Si2I in R-3m / r2SCAN+rVV10 (remark: doubtful: two programs disagree under rev-vdW-DF2) / c-axis κ$_{lat}$ at room temperature 1.255 W/(m·K)